SnAgYS4 (space group Imma, no. 74) by r²SCAN => position of the strongest infrared absorption band 198 cm⁻¹, integrated molar absorption coefficient of the strongest IR band 706 km/mol, total IR intensity 2812 km/mol, highest polar longitudinal optical phonon frequency 330 cm⁻¹
LaSbS3 (space group P21/c, no. 14) by r²SCAN+rVV10 and r²SCAN => position of the strongest infrared absorption band 293 cm⁻¹, integrated molar absorption coefficient of the strongest IR band 345 km/mol, total IR intensity 2189 km/mol, highest polar longitudinal optical phonon frequency 369 cm⁻¹
monoclinic NbYbO4 by r²SCAN and HSE06 => position of the strongest infrared absorption band 570 cm⁻¹, integrated molar absorption coefficient of the strongest IR band 1606 km/mol, total IR intensity 6725 km/mol, highest polar longitudinal optical phonon frequency 856 cm⁻¹
CoMgCaF6 (space group P-31c, no. 163) by r²SCAN+U and HSE06 => position of the strongest infrared absorption band 389 cm⁻¹, integrated molar absorption coefficient of the strongest IR band 925 km/mol, total IR intensity 2269 km/mol, highest polar longitudinal optical phonon frequency 559 cm⁻¹
příbramite (CuSbSe2) (space group Pnma) by r²SCAN+rVV10 and r²SCAN => position of the strongest infrared absorption band 141 cm⁻¹, integrated molar absorption coefficient of the strongest IR band 390 km/mol, total IR intensity 851 km/mol, highest polar longitudinal optical phonon frequency 225 cm⁻¹
Ga2Mg2Se3S2 (space group P-3m1, no. 164) by r²SCAN+rVV10 and r²SCAN => position of the strongest infrared absorption band 260 cm⁻¹, integrated molar absorption coefficient of the strongest IR band 1294 km/mol, total IR intensity 2875 km/mol, highest polar longitudinal optical phonon frequency 454 cm⁻¹
MnRbAs (space group P4/nmm, no. 129) by r²SCAN+rVV10 and HSE06 => position of the strongest infrared absorption band 199 cm⁻¹, integrated molar absorption coefficient of the strongest IR band 290 km/mol, total IR intensity 365 km/mol, highest polar longitudinal optical phonon frequency 231 cm⁻¹
hexagonal MnRbCl3 (space group P63/mmc, no. 194) by r²SCAN+U+rVV10 and HSE06 => position of the strongest infrared absorption band 250 cm⁻¹, integrated molar absorption coefficient of the strongest IR band 291 km/mol, total IR intensity 823 km/mol, highest polar longitudinal optical phonon frequency 310 cm⁻¹
CaAsS3 (space group P21/c) by r²SCAN => position of the strongest infrared absorption band 237 cm⁻¹, integrated molar absorption coefficient of the strongest IR band 222 km/mol, total IR intensity 1423 km/mol, highest polar longitudinal optical phonon frequency 461 cm⁻¹
Fe4O5 (space group Cmcm, no. 63) by r²SCAN+U and HSE06 => position of the strongest infrared absorption band 293 cm⁻¹, integrated molar absorption coefficient of the strongest IR band 2123 km/mol, total IR intensity 8088 km/mol, highest polar longitudinal optical phonon frequency 627 cm⁻¹
NbSb3P6O24 (space group R3, no. 146) by r²SCAN => position of the strongest infrared absorption band 995 cm⁻¹, integrated molar absorption coefficient of the strongest IR band 6960 km/mol, total IR intensity 39491 km/mol, highest polar longitudinal optical phonon frequency 1243 cm⁻¹
Ca3Mn2O7 (space group Cmc21) by r²SCAN+U and PBEsol+U => position of the strongest infrared absorption band 559 cm⁻¹, integrated molar absorption coefficient of the strongest IR band 1945 km/mol, total IR intensity 17500 km/mol, highest polar longitudinal optical phonon frequency 782 cm⁻¹
La4NS3Cl3 (space group P63mc) by r²SCAN => position of the strongest infrared absorption band 180 cm⁻¹, integrated molar absorption coefficient of the strongest IR band 2245 km/mol, total IR intensity 7044 km/mol, highest polar longitudinal optical phonon frequency 505 cm⁻¹
LaPO4 (space group P21/c, no. 14) by r²SCAN => position of the strongest infrared absorption band 1018 cm⁻¹, integrated molar absorption coefficient of the strongest IR band 898 km/mol, total IR intensity 4770 km/mol, highest polar longitudinal optical phonon frequency 1162 cm⁻¹
LaCo3O6 (space group C2/m) by r²SCAN+U => position of the strongest infrared absorption band 576 cm⁻¹, integrated molar absorption coefficient of the strongest IR band 1635 km/mol, total IR intensity 5813 km/mol, highest polar longitudinal optical phonon frequency 700 cm⁻¹
Ag2PdF4 (space group I4/mmm) by r²SCAN => position of the strongest infrared absorption band 503 cm⁻¹, integrated molar absorption coefficient of the strongest IR band 532 km/mol, total IR intensity 982 km/mol, highest polar longitudinal optical phonon frequency 543 cm⁻¹